compound	space group	system	theory	remark	result
monoclinic hafnium(IV) oxide	P21/c	N_O-Li_i complex, charge -1, spin 1/2, on the O site with 4 Hf at a mean 2.20 Å, about C1 symmetry, nucleus: Hf with 7 O at 2.05 to 2.24 Å, 3.41 Å from the atom with the most spin	DD-PBE0 on HSE06 geometries	this charge is never the stable one	N↑ − N↓ in the atom's Voronoi cell 0.024 electrons
Ga3AlP4	P-43m	As_Ga defect, an ordered alloy	r2SCAN	-	unpaired-electron count n_unp at a net charge of +2 0.0; unpaired-electron count n_unp at a net charge of +1 1; unpaired-electron count n_unp at a net charge of 0 0.0; As site-projected magnetic moment inside the PAW augmentation sphere, defect charge +1 0.08 Bohr magnetons
initially bare MgO(100) after substitution of 5.7 O/nm² by S	-	reaction O(surface) + H2S(g) → S(surface) + H2O(g), 1.41 nm² cell	rev-vdW-DF2//r2SCAN+rVV10	not checked against measurements; a rebuilt layer, which a real surface needn't reach	average ΔE of reaction over the coverage range from zero to the present coverage 0.75 eV; incremental reaction energy, averaged from 2.8 per nm² up to this coverage 1.06 eV
surface step WF6* + H* → WF5* + HF* on Si-terminated tetragonal WSi2(112) with 7.2 H per nm² already adsorbed	-	1.24 nm² cell	harmonic transition-state theory on optB88-vdW//rev-vdW-DF2	the same calculation in rev-vdW-DF2 missed its lab check on clean surfaces' barriers; the layer rearranges into a higher form than its reference, and a lower one may exist; only an estimate, as no saddle converged; may be too fast, as any rise to the separated fragments isn't counted	log₁₀(k1/s⁻¹), forward step, per site with θ = 1 for each adsorbed reactant, T = 200 °C -12.1; log₁₀(k1/s⁻¹), forward step, per site with θ = 1 for each adsorbed reactant, T = 300 °C -7.3; log₁₀(k1/s⁻¹), forward step, per site with θ = 1 for each adsorbed reactant, T = 400 °C -3.9
bare β-Ga2O3(010)	-	etch step *GaF + HF(g) → *GaF-F + H (on 1 O), where F is shared with Ga (HF splitting its H-F bond; once the site has reacted with 1 HF), 1.37 nm² cell	r2SCAN+rVV10	the molecule first splits at other atoms; the saddle covers only a later part of the step; the surface is metastable, as it has a lower form	Ga-F distance at the transition state (a bond that the reaction forms) 2.16 Å; scissile F–H bond length in the transition structure 3.55 Å
solid Cu(tfac)2	-	molecular crystal, space group P-1, 1 formula unit per primitive cell	r2SCAN-D4//rev-vdW-DF2	the same calculation in rev-vdW-DF2 missed its lab check on differences between like compounds; melting and decomposition are ignored; this method overstates metal-organics' vapor pressures, on average over tenfold; a very soft mode may overstate the entropy and pressure	log10 of the vapor pressure in Pa at 75 °C -0.2
monoclinic ZrO2(-111) hydroxylated to 4.5 bridged OH groups/nm²	-	C atom (bonded to H, 2 C and Hf; one of 2 alike) of intact adsorbed HfCp(NMe2)3, coverage 0.75 per nm²	r2SCAN on r2SCAN+rVV10 geometries	partly dissociated, with a bond stretched by over 18%; at best metastable, as a reacted form is lower; a bond of the surface opens	atoms-in-molecules (AIM) charge on C in the ground state -0.17 e; final-state Bader charge of C, including the core-hole charge -1.29 e; gain in QTAIM electron population of the adsorbate due to the core hole (exaggerates the charge transfer) 0.15
molybdenum (Mo)	Im-3m	(100) cleavage with Ca replacing Mo atoms at the fracture plane, 2.52 Ca per nm² or 1 per 4 primitive cells of the plane, neutral cell, cut between atomic planes 1.58 Å apart	RPBE on rescaled r2SCAN geometries	the same calculation in r2SCAN missed its lab check; may be of another magnetic state	relaxed ΔW_sep per Ca atom (bulk-to-surface E_seg, negative if embrittling) -4.39 eV; relative change in relaxed cleavage energy compared with the pristine crystal -29.3 %